DFT results

r2SCAN+rVV10 predicts that the Pt (111)/HfO2 (110) (polar orthorhombic hafnia type) interface (remark: this method failed a lab check: a work of adhesion's change between two substrates) has a work of separation of 1.69 J/m², a work of adhesion (at most twice the metal's surface energy) of 1.69 J/m² and a contact angle of 101 degrees. DFT-r2SCAN gives the Ga7Y2 (11-2) surface in No. 12 a work function of 3.85 eV. r2SCAN+rVV10 gives Pnnm RuAs2 (010) covered by F-43m ZnS (110), coincidence cell 3 a work of separation of 0.452 J/m², a shortest distance across of 2.27 Å and an interface dipole of -0.121 eV. r2SCAN+rVV10 gives Fd-3m Ge(100) on I4/mmm Ca4Sb2O(001), fit 2 a work of separation of 0.921 J/m², a shortest distance across of 2.78 Å and an interface dipole of 1.08 eV.